hydroxylated α-cristobalite SiO$_{2}$(101) (single silanols, 4.9 OH/nm²), band of the O-H stretch of hydrogen-bonded OH bonded to Hf and Si (one mode per cell) at the reacting site before the step O-HfI3* + H → O-HfI2* + HI (earlier: HfI4 binds at O-H and loses I as HI), computational cell 1.6 nm² in area; DFT-PBEsol (remark: such values missed their lab check in r2SCAN+rVV10); ν̃_harm: 3183 cm^-1